Compound & Case & Theory & Remark & Result \\
\hline
IGZO & O recoil, layered, Ga/Zn-ordered structure, axes b < a < c, bonded to 2 Ga and 2 Zn, 182-atom cell at 0 K, kicked about 3° off the line of one of its bonds, away from that neighbour, 62° from pointing at a bonded neighbour, 102° from the c axis, on a line that passes 1.0 Å from the O atom 4.2 Å ahead & r2SCAN molecular dynamics & may be off, as a trajectory didn't conserve energy well & peak kinetic energy of any non-PKA atom (15.7 eV recoil) 1.9 eV \\
silicon nitride & N recoil, β-Si3N4 structure, on a threefold axis, bonded to 3 Si, 182-atom cell at 0 K, kicked along [-0.96 1 -0.04 0.97], 15° from pointing at a bonded neighbour, on a line that passes 0.5 Å from the Si atom 1.7 Å ahead & r2SCAN molecular dynamics & - & peak kinetic energy of any non-PKA atom (35.7 eV recoil) 18.0 eV; peak kinetic energy of any non-PKA atom (39.1 eV recoil) 19.9 eV; peak kinetic energy of any non-PKA atom (42.8 eV recoil) 21.7 eV \\
hafnium oxide & Hf recoil, monoclinic baddeleyite structure, axes a < b < c, β = 99°, bonded to 7 O, 192-atom cell at 0 K, kicked about 3° off [010], 38° from pointing at a bonded neighbour, on a line that passes 1.3 Å from the O atom 1.6 Å ahead & r2SCAN molecular dynamics & - & peak kinetic energy of any non-PKA atom (35.7 eV recoil) 3.2 eV; peak kinetic energy of any non-PKA atom (39.1 eV recoil) 4.0 eV; peak kinetic energy of any non-PKA atom (42.8 eV recoil) 5.0 eV \\